Simulation summary

At the r²SCAN on r²SCAN+rVV10 geometries level, a free-standing (101) slab of tetragonal (P42/nmc) ZrO2 with 6 cation layers (Miller indices referred to a 3.6 × 3.6 × 5.2 Å cell, clean surfaces, 2 Nd substituting for Zr and 1 O vacancy per 45 Å² cell, dopants in the central layers) (remark: not checked against measurements; the doped film is only metastable; includes a rearrangement of a face) shows a solution energy (taking up hexagonal Nd2O3 and giving off monoclinic ZrO2) of -0.053 eV per Nd and a magnitude of the change on doping in the vacuum-level step of 0.53 eV.
At the r²SCAN on r²SCAN+rVV10 geometries level, a free-standing (101) film of 6 cation layers cut from anatase (I41/amd) TiO2 (2×1 cell, bare, doped with 2 Nd for Ti and 1 O vacancy per 39 Å² cell, dopants in the second cation layer) (remark: not checked against measurements; includes a move of the O vacancy to the surface) shows a solution energy (taking up hexagonal Nd2O3 and giving off rutile TiO2) of 0.561 eV per Nd and a change on doping in the vacuum-level step (face near the dopants minus far face) of -0.25 eV.